DFT results

With DFT-PBEsol, we obtain for Nb5Te4 (101) [I4/m] (6.8 Å thin film) a surface energy of 1.23 J/m^2.
Calculations on the (001) surface of ZnO2 [Pa-3] (7.3 Å film) with TM (remark: doubtful: it includes the strain energy of another functional's geometry) yield a surface energy of 0.89 J/m^2.
Calculations on NbNi2Si2 (100) [I4/mmm] (5.4 Å thin film) with DFT-HSE06 (remark: doubtful: it includes the strain energy of another functional's geometry) yield a surface energy of 2.56 J/m^2.
With DFT-r2SCAN, we obtain for Ti6C3N2 (110) [C2/m] (8.7 Å thin film) a surface energy of 2.92 J/m^2.
Calculations on BaCa3Pd (100) [I4mm] (8.6 Å thin film) with DFT-PBEsol yield a surface energy of 0.50 J/m^2.
Calculations on the (110) surface of ScAuZnIn [F-43m] (7.0 Å film) with optB88-vdW (remark: doubtful: it includes the strain energy of another functional's geometry) yield a surface energy of 0.99 J/m^2.
With DFT-PBEsol, we obtain for ZrNiGe (10-10) [P63mc] (3.5 Å thin film) a surface energy of 2.26 J/m^2.
Calculations on Mg6S5Se (010) [C2/m] (11.1 Å thin film) with SCAN+rVV10 yield a surface energy of 1.18 J/m^2.
Calculations on the (11-20) surface of CoCu2Al4 [R-3m] (4.1 Å film) with r2SCAN+rVV10 (remark: doubtful: it includes the strain energy of another functional's geometry) yield a surface energy of 1.63 J/m^2.
Calculations on the (001) surface of BaTeS3 [Pnma] (16.5 Å film) with DFT-PBEsol yield a surface energy of 0.30 J/m^2.
With PET-OMat-S+D3(BJ) (machine-learned potential), we obtain for Rb2LiCrBr6 (10-10) [P-3m1] (12.6 Å thin film) a surface energy of 0.19 J/m^2.
Calculations on the (110) surface of W4Mo5 [I4/mmm] (6.7 Å film) with r2SCAN+SOC yield a surface energy of 3.28 J/m^2.
Calculations on Ti2Ga3 (110) [P4/m] (13.2 Å thin film) with DFT-r2SCAN yield a surface energy of 2.11 J/m^2.
Calculations on W5Ir4Ni (101) [P4/mmm] (10.8 Å thin film) with DFT (LDA) (remark: doubtful: it includes the strain energy of another functional's geometry) yield a surface energy of 3.66 J/m^2.
Calculations on HfNi6Ge6 (10-11) [P6/mmm] (11.4 Å thin film) with DFT-HSE06 (remark: doubtful: it includes the strain energy of another functional's geometry) yield a surface energy of 1.39 J/m^2.
Calculations on PbFCl-type NdSeF (100) (4.0 Å thin film) with DFT-PBEsol yield a surface energy of 0.49 J/m^2.
With DFT-PBEsol, we obtain for the (100) surface of UPS [P4/nmm] (3.7 Å film) a surface energy of 1.20 J/m^2.
Calculations on the (100) surface of K2CaSn2S4 [C2/m] (19.5 Å film) with WC (remark: doubtful: it includes the strain energy of another functional's geometry) yield a surface energy of 0.32 J/m^2.
Calculations on Mg2Pd5Al (100) [Pbam] (13.5 Å thin film) with HISS (remark: doubtful: it includes the strain energy of another functional's geometry) yield a surface energy of 1.53 J/m^2.
Calculations on Mn4CuAl5 (110) [P4/mmm] (3.9 Å thin film) with DFT-r2SCAN (remark: doubtful) yield a surface energy of 1.60 J/m^2.
Calculations on CaIr2B2 (010) [Fddd] (6.9 Å thin film) with r2SCAN+SOC yield a surface energy of 2.00 J/m^2.
Calculations on δ-titanium hydride (111) (15.2 Å thin film) with DFT-PBEsol yield a surface energy of 1.53 J/m^2.
Calculations on Mo3InS3 (0001) [P63/m] (8.8 Å thin film) with DFT-PBEsol yield a surface energy of 1.03 J/m^2.
Calculations on Zr4CoPd (101) [P4/mcc] (6.2 Å thin film) with PET-OMat-S (machine-learned potential) yield a surface energy of 1.56 J/m^2.
With DFT-HSE06, we obtain for V4Al5 (001) [I4/mmm] (5.3 Å thin film) (remark: doubtful: it includes the strain energy of another functional's geometry) a surface energy of 1.92 J/m^2.
With DFT-r2SCAN, we obtain for SrScAs (100) [I4/mmm] (4.4 Å thin film) a surface energy of 0.81 J/m^2.
With optB88-vdW, we obtain for the (100) surface of NbO2 [P-1] (8.3 Å film) (remark: doubtful: it includes the strain energy of another functional's geometry) a surface energy of 1.05 J/m^2.
Calculations on V2RhPt3 (110) [Pmm2] (4.4 Å thin film) with DFT-r2SCAN yield a surface energy of 1.99 J/m^2.
With r2SCAN+SOC, we obtain for CaAgGe2 (001) [Pnma] (11.1 Å thin film) (remark: doubtful: it includes the strain energy of another functional's geometry) a surface energy of 0.46 J/m^2.
With DFT-r2SCAN, we obtain for the (10-11) surface of Ca4Ga2Al [R-3m] (8.7 Å film) a surface energy of 0.86 J/m^2.
Calculations on the (11-20) surface of Sc2SnN [R-3m] (9.8 Å film) with DFT-HSE06 (remark: doubtful: it includes the strain energy of another functional's geometry) yield a surface energy of 1.47 J/m^2.
With DFT-r2SCAN, we obtain for V8Co (110) [I4/mmm] (18.5 Å thin film) a surface energy of 2.93 J/m^2.